Computed values

Calculations on ordered Ba$_{0.8}$Ca$_{0.2}$Te [No. 166] with vdW-DF (remark: doubtful: it includes the strain energy of another functional's geometry) yield a ΔH$_{f}$ of -2.0 eV per atom.